Hf3TiN4Br4 in Pm; rVV10; K_0: 57 GPa
Hg4SSeTe3Zn in Cm, No. 8; WC; ΔE_f: -0.24 eV atom⁻¹
Pb3Se6Sn2 in C2, No. 5; DFT (r2SCAN); minimum optical phonon frequency ω_min at the Γ point (imaginary modes negative): 21.83 cm^-1
InSc in P4/mmm, No. 123; hybrid DFT (HSE06); volume: 22.4 Å³/atom
InPdRhY in F-43m, No. 216; LAK (remark: doubtful: it includes the strain energy of another functional's geometry); ΔE_f: -0.74 eV atom⁻¹
AgSnSb in F-43m, +0.75% uniaxial strain along [001]; DFT (r2SCAN) (remark: doubtful: differences from other cells or methods may come from unequal k-meshes, smearings or other settings; without LO-TO splitting); highest Γ-point phonon frequency: 106 cm^-1
MgPt3 in Cmmm, No. 65; hybrid DFT (HSE06) (remark: without LO-TO splitting); highest Γ-point phonon frequency: 273 cm^-1
MoS6TaTi in P3m1, No. 156; PBEsol+DMFT; long-time d-shell moment in the paramagnet (maximum over sites): 0.047 Bohr magnetons; instantaneous d-shell moment (maximum over sites): 1.755 Bohr magnetons; quasiparticle mass enhancement factor m*/m_b: 1.012
Cl6RbV in C2/m, No. 12; DFT (LDA); ΔE_f: -1.50 eV atom⁻¹
HfCoNiSi2 in I-4m2; DFT-PBEsol; N(E) within ~0.2 eV of E_F: 0.694 states/eV per atom; electron spin polarization in an energy window around E_F: 6.69 %; G_VRH: 88.70 GPa; E_Hill: 229.8 GPa; C11: 268.7 GPa; C12: 107.5 GPa
CaS2Sn in P4/mmm, No. 123, +3% (001) biaxial strain, out-of-plane dimension fixed; BEEF-vdW; total energy per atom referenced to zero strain: 16.48 meV per atom; average of the two in-plane principal stresses (tension taken as positive): 3.358 GPa
NaNbO4Rb2 in I-42m, No. 121; DFT-PBEsol; volume: 20.7 Å³/atom